At the HISS level, a (100) film of Na4InBr5 (about 14 Å thick ({310} on the underlying cubic axes), with K for the outermost Na) shows a theoretical electronic band gap of 2.99 eV.

At the HSE level, a tin-for-germanium substitution (SnGe) (3-fold site) in rhombohedral ZrGe$_2$N$_4$ in R3m, No. 160 (1 of 8 replaced) (remark: doubtful: it includes the strain energy of another functional's geometry) shows a substitution energy of 0.26 eV.

At the r²SCAN level, a neutral molybdenum-on-tantalum antisite defect (MoTa) (site 2 of 2) in orthorhombic Mo$_5$Ta$_3$ in Cmmm, No. 65 (molybdenum-rich, 32 atoms/cell) shows a formation energy of -0.14 eV.

At the mTASK level, monoclinic Cd$_2$Mg$_2$S$_2$TeSe in Pm, No. 6 shows a m$_h$* (harmonic average over directions) of 0.640 m_0.

According to r²SCAN, a neutral calcium monovacancy (VCa) in monoclinic SnCaSr$_2$Te$_4$ in P2/m, No. 10 (32-atom simulation cell) has an average outward breathing displacement of the defect's nearest neighbours of 0.074 Å and a maximum atomic displacement in the host lattice of 0.170 Å.

According to GGA-PBEsol, a neutral silver monovacancy (VAg) (site 1 of 2) in monoclinic Zn$_8$Ag$_4$La in C2/m, No. 12 (26-atom simulation cell) has a density of states N(E) averaged over approximately E$_F$ ± 0.4 eV of 0.480 states/eV per atom.

According to r²SCAN, monoclinic Sn$_3$Se$_4$ in C2/m, No. 12 has a volume per atom of 28.0 Å³ per atom.

According to TM, a neutral Ti vacancy (site 3 of 4) in ZrNbTi6Si8 in P2/m (32-atom cell, from the pure elements) (remark: doubtful: it includes the strain energy of another functional's geometry) has a formation energy of 2.16 eV.